DFT results

When B2 TiOs (Pm-3m) is calculated with DFT-PBEsol, the DOS within ~0.2 eV of EF is 0.214 states/eV per atom, the direction-averaged Drude plasma frequency is 4.658 eV and the directionally averaged resistivity–mean free path product is 18.11 10⁻¹⁶ Ω m². We ran DFT (LDA) on 3C-SiC (F-43m, No. 216) and found that its me* is 0.29 m0. Measurements on it find an electron mass of 0.32 m_e (3C, conductivity). When MoH2 (Fm-3m, No. 225) is calculated with DFT-PBE, the calculated Eg is 0.00 eV. When TaAl2 (I4/mmm, No. 139) is calculated with LAK, the DOS within ~0.2 eV of EF is 0.680 states/eV per atom and the average electron speed at the Fermi level is 5.239 10⁵ m/s.